Calculations on an atomically thin sheet of In1 Sb1 Se1 Te2 (#160) (2 layers) with DFT-LDA (remark: doubtful: the gap is so narrow that the bands may be crossed or inverted) yield a theoretical band gap of 0.1 eV. With DFT-LDA, we obtain for the H3 I1 Sr2 (112̄0) surface (#164) (4.2 Å film) (remark: doubtful: it includes the strain energy of another functional's geometry) a surface energy per unit area of 0.5 J/m². With r2SCAN+rVV10, we obtain for the As1 Fe1 Na1 (100) surface (#129) (9.8 Å film) (remark: doubtful) a DOS within ~0.2 eV of EF of 0.839 states/eV per atom. With HSE03, we obtain for substitutional lead on the copper site in Cu1 K5 Sb2 (#166) (under +1.2% of biaxial strain in the (0001) plane (on the ordered crystal's own axes), 14.3% Pb) a total magnetization of the cell of 1 μB and a largest on-site spin moment of 0.192 μB. Calculations on ordered In₀.₅Al₀.₅P (#156) with DFT-LDA yield a volume per atom of 22 A^3/atom. With DFT (PBEsol), we obtain for the (11-20) surface of WC-type VN (P-6m2) (4.1 Å film) (remark: doubtful: it includes the strain energy of another functional's geometry) a surface energy per unit area of 3.6 J/m². With DFT (PBEsol), we obtain for ordered In₀.₄Ga₀.₆P (#160) a lattice parameter along the a axis of 3.966 Å, a lattice constant c of 48.81 Å, a mass density of 4.448 g/cm³, a ⟨dNN⟩ of 2.399 Å and a shortest interatomic distance of 2.345 Å. Calculations on Mo3 Te8 Zr1 (#6) with rVV10 yield a lattice parameter along the a axis of 6.648 Å, a b of 3.584 Å, a lattice constant c of 13.74 Å, a mass density of 7.113 g/cm³, a ⟨dNN⟩ of 2.803 Å and a cell angle beta (conventional cell) of 93.65 °.